{"compound": "C₆IRb₂", "space_group": "P3̄m1", "method": "DFT (r2SCAN)", "ρ_calc [g/cm^3]": 3.56, "signed distance to the hull of all other phases (positive above) [meV atom⁻¹]": 49, "cohesion energy [eV per atom]": 5.76, "total DOS at the Fermi energy [per eV per atom]": 0.25}
{"compound": "delafossite silver chromite", "space_group": "R3̄m", "method": "DFT (PBE)", "enthalpy of formation [eV per atom]": -1.34}
{"compound": "F₄Rb₂RuS", "space_group": "P4/mmm", "method": "HSE06+D3", "ρ_calc [g/cm^3]": 3.49}
{"compound": "NaO₈VW₂", "space_group": "P2", "method": "r²SCAN+U", "site magnetic moment (max.) [μB]": 1.52, "Js [T]": 0.00, "magnetic energy difference ΔE = E_other − EFM (lowest-energy other order) [meV per magnetic atom]": -1}
{"compound": "Ag₃CaMn₄O₁₂", "space_group": "Im3̄", "method": "DFT (PBE)", "mean atomic volume [Å³ per atom]": 10.3}
{"compound": "Ca₄In₂Te₅", "space_group": "R3̄m", "method": "DFT (r2SCAN)", "enthalpy of formation [eV per atom]": -1.46}
{"compound": "Cu₂P₃SiSr", "space_group": "P4₂/mmc", "method": "DFT (r2SCAN)", "net spin moment [μB per atom]": 0.00}
{"compound": "AgBa₂O₈P₂", "space_group": "C2/m", "method": "DFT (r2SCAN)", "net spin moment [μB per atom]": 0.00}
{"compound": "cadmium manganite", "space_group": "I4₁/a", "method": "DFT (PBE)", "mean atomic volume [Å³ per atom]": 12.2}
{"compound": "InNaS₂", "space_group": "P2/m", "method": "hybrid DFT (HSE06)", "calculated electronic band gap [eV]": 0.70, "lab value": "InNaS2 (R-3m): band gap = 2.3 eV"}
{"compound": "LaLiP₂Sn", "space_group": "Pnma", "method": "DFT (r2SCAN)", "net spin moment [μB per atom]": 0.00}
{"compound": "B₂CaNi₂O₆", "space_group": "Pnnm", "method": "r²SCAN+U", "enthalpy of formation [eV per atom]": -2.28}
{"compound": "B₃CrFe", "space_group": "Cmcm", "method": "DFT (r2SCAN)", "mean atomic volume [Å³ per atom]": 7.8}
{"compound": "As₃SbSe₆", "space_group": "Cm", "method": "r²SCAN+rVV10", "mean atomic volume [Å³ per atom]": 24.9}
{"compound": "B₈Be₃Co₇", "space_group": "P6/mmm", "method": "DFT (r2SCAN)", "net spin moment [μB per atom]": 0.00}
{"compound": "HgRaSe₂", "space_group": "Pmc2₁", "method": "r²SCAN+rVV10", "ρ_calc [g/cm^3]": 7.39, "signed distance to the hull of all other phases (positive above) [meV atom⁻¹]": -7, "cohesion energy [eV per atom]": 3.26}
{"compound": "AgCsF₅", "space_group": "P4/nmm", "method": "r²SCAN+rVV10", "ρ_calc [g/cm^3]": 4.37, "signed distance to the hull of all other phases (positive above) [meV atom⁻¹]": 34, "cohesion energy [eV per atom]": 2.89}
{"compound": "FLiNiO", "space_group": "P4/nmm", "method": "r²SCAN+U", "mean atomic volume [Å³ per atom]": 8.7}
{"compound": "Mg₂P₂Zn", "space_group": "Cmc2₁", "method": "DFT (r2SCAN)", "ρ_calc [g/cm^3]": 3.24, "signed distance to the hull of all other phases (positive above) [meV atom⁻¹]": 58, "cohesion energy [eV per atom]": 2.93}
{"compound": "Fe₃KO₆", "space_group": "C2/m", "method": "r²SCAN+U", "remark": "the magnetic order is undecided", "net spin moment [μB per atom]": 0.00}
{"compound": "Cl₄Cu₂Zn", "space_group": "I4̄", "method": "DFT (r2SCAN)", "ρ_calc [g/cm^3]": 3.70, "signed distance to the hull of all other phases (positive above) [meV atom⁻¹]": 27, "cohesion energy [eV per atom]": 2.98}
{"compound": "VOF2", "space_group": "P4mm", "method": "r²SCAN+rVV10", "enthalpy of formation [eV per atom]": -2.99}
{"compound": "wolframite-type NiMoO4", "space_group": "P2/c", "method": "PBEsol+DMFT at 600 K", "share of the density of states projected onto magnetic ions at the poorer edge of that gap [%]": 5}
{"compound": "Ba2ZnN2", "space_group": "I4/mmm", "method": "r²SCAN+rVV10", "enthalpy of formation [eV per atom]": -0.66}